Simulation summary

| Crystal | Symmetry | Case | Theory | Result |
|---|---|---|---|---|
| Pt3Cu4 | #160 | (0001) biaxial strain, ε = +2% | HSE12s | calculated bandgap 0.00 eV |
| Ba2CdWO6 | #225 | cell parameters taken from Ba2ZnWO6 | PBEsol | mean nearest-neighbour distance 2.112 Å; average Cd-site bond length (6 nearest neighbors) 2.154 Å |